Q: What does r²SCAN give for wz-AlN:Li,Hf with 2.08% Li and 4.17% Hf as percentages of all cation sites (zero pressure, one Al45Hf2LiN48 SQS, single-domain state) (remark: not checked against measurements)?
A: The stress-form piezoelectric constant (e33) is 1.66 C m⁻², the stress-form piezoelectric constant (e31) is -0.61 C m⁻², the stress-form piezoelectric constant (e15) is -0.29 C m⁻² and the e31,f is -1.15 C m⁻².

Task: estimate the HSE06 result for polar orthorhombic (Pca2_1) ZrO2, Al on 6.25% of cation sites, Ge on 3.12% of cation sites, compensating O vacancies on 1.56% of O sites (stress-free, one Zr29Al2GeO63 SQS, monodomain, 1 = long axis, 3 = polarization direction with fluorite as the nonpolar reference) (remark: not checked against measurements; the polar phase is strongly distorted).
Answer: stress-form piezoelectric constant (e33) -1.22 C m⁻², stress-form piezoelectric constant (e31) -1.48 C m⁻², stress-form piezoelectric constant (e32) -1.70 C m⁻², stress-form piezoelectric constant (e15) -0.22 C m⁻² and stress-form piezoelectric constant (e24) 0.94 C m⁻²

Task: estimate the r²SCAN+rVV10 result for wurtzite-type ZnO with beryllium substituted on 25% of the cation sites ((0001) layer biaxially strained by -1%, one quasi-random Zn36Be12O48 structure, one polar domain) (remark: not checked against measurements).
Answer: stress-form piezoelectric constant (e33) 0.90 C m⁻², stress-form piezoelectric constant (e31) -0.69 C m⁻², stress-form piezoelectric constant (e15) -0.50 C m⁻² and e31,f -1.10 C m⁻²

Q: What does r²SCAN+rVV10 give for wz-GaN:Zn,Hf with 16.7% Zn and 16.7% Hf as percentages of all cation sites ((0001) layer biaxially strained by -2%, one quasi-random Ga32Zn8Hf8N48 structure, one polar domain) (remark: not checked against measurements)?
A: The stress-form piezoelectric constant (e33) is 0.97 C m⁻², the stress-form piezoelectric constant (e31) is -0.64 C m⁻², the stress-form piezoelectric constant (e15) is -0.40 C m⁻² and the e31,f is -1.01 C m⁻².

Task: estimate the r²SCAN result for polar Pca2₁ Hf0.5Zr0.5O2 with cation-site fractions of 6.25% Ge and 6.25% Ti (stress-free, one Hf14Zr14Ge2Ti2O64 SQS, monodomain, 1 = long axis, 3 = polarization direction with fluorite as the nonpolar reference) (remark: not checked against measurements; functionals disagree widely).
Answer: stress-form piezoelectric constant (e33) -3.45 C m⁻²

Q: What does r²SCAN give for Pca21-phase HfO2 with lanthanum on 6.25% of its cation sites, 1.56% of its O sites vacant to compensate and a further 1.56% vacant without compensation (stress-free, one Hf30La2O62 SQS, monodomain, 1 = long axis, 3 = polarization direction with fluorite as the nonpolar reference) (remark: not checked against measurements)?
A: The stress-form piezoelectric constant (e33) is -1.43 C m⁻², the stress-form piezoelectric constant (e31) is -1.89 C m⁻², the stress-form piezoelectric constant (e32) is -1.58 C m⁻², the stress-form piezoelectric constant (e15) is -0.35 C m⁻² and the stress-form piezoelectric constant (e24) is 0.54 C m⁻².

Task: estimate the LDA result for polar orthorhombic (Pca21) ZrO2 with uncompensated vacancies on 1.56% of the O sites (stress-free, Zr32O63 cell, single domain, axis 1 the long one and 3 along the polarization as counted from fluorite) (remark: not checked against measurements).
Answer: stress-form piezoelectric constant (e33) -1.99 C m⁻², stress-form piezoelectric constant (e31) -1.14 C m⁻², stress-form piezoelectric constant (e32) -1.70 C m⁻², stress-form piezoelectric constant (e15) -0.17 C m⁻² and stress-form piezoelectric constant (e24) 0.76 C m⁻²

Q: What does r²SCAN+rVV10 give for wurtzite-type Al0.75Sc0.25N with boron substituted on 8.33% of the cation sites ((0001) layer biaxially strained by -2%, one quasi-random Al32Sc12B4N48 structure, one polar domain) (remark: not checked against measurements)?
A: The stress-form piezoelectric constant (e33) is 1.71 C m⁻², the stress-form piezoelectric constant (e31) is -0.65 C m⁻², the stress-form piezoelectric constant (e15) is -0.44 C m⁻² and the e31,f is -1.39 C m⁻².

Q: What does LDA give for ferroelectric Pca21-phase Hf0.5Zr0.5O2 with uncompensated V_O (3.12% of O sites) (Hf16Zr16O62 SQS (one configuration), (001) film, in-plane strain 0% biaxial, single domain, long axis labelled 1, polarization axis labelled 3 with its sense taken from the fluorite parent) (remark: not checked against measurements)?
A: The stress-form piezoelectric constant (e33) is -1.97 C m⁻², the stress-form piezoelectric constant (e31) is -1.10 C m⁻², the stress-form piezoelectric constant (e32) is -1.48 C m⁻², the stress-form piezoelectric constant (e15) is -0.15 C m⁻² and the stress-form piezoelectric constant (e24) is 0.73 C m⁻².

Task: estimate the r²SCAN result for polar orthorhombic (Pca21) ZrO2 with Sc on 6.25% of the cation sites and F on 3.12% of the anion sites (stress-free, one quasi-random Zr30Sc2O62F2 cell, single domain, axis 1 the long one and 3 along the polarization as counted from fluorite) (remark: not checked against measurements).
Answer: stress-form piezoelectric constant (e33) -1.34 C m⁻², stress-form piezoelectric constant (e31) -1.87 C m⁻², stress-form piezoelectric constant (e32) -1.81 C m⁻², stress-form piezoelectric constant (e15) -0.32 C m⁻² and stress-form piezoelectric constant (e24) 0.66 C m⁻²

Q: What does r²SCAN+rVV10 give for Pca2₁ ZrO2 with 12.5% Ce on the cation sites (Zr28Ce4O64 SQS (one configuration), (001) film, in-plane strain +2% biaxial, single domain, long axis labelled 1, polarization axis labelled 3 with its sense taken from the fluorite parent) (remark: not checked against measurements)?
A: The stress-form piezoelectric constant (e33) is -2.50 C m⁻², the stress-form piezoelectric constant (e31) is -2.98 C m⁻², the stress-form piezoelectric constant (e32) is -2.17 C m⁻², the stress-form piezoelectric constant (e15) is -0.47 C m⁻² and the stress-form piezoelectric constant (e24) is 0.56 C m⁻².

Task: estimate the r²SCAN+rVV10 result for polar o-HfO2 with 3.12% of the cations replaced by Mg and 1.56% of the O sites left vacant as compensation (Hf31MgO63 SQS (one configuration), (001) film, in-plane strain +1% biaxial, single domain, long axis labelled 1, polarization axis labelled 3 with its sense taken from the fluorite parent) (remark: not checked against measurements).
Answer: stress-form piezoelectric constant (e33) -1.56 C m⁻², stress-form piezoelectric constant (e31) -1.99 C m⁻², stress-form piezoelectric constant (e32) -1.51 C m⁻², stress-form piezoelectric constant (e15) -0.37 C m⁻² and stress-form piezoelectric constant (e24) 0.52 C m⁻²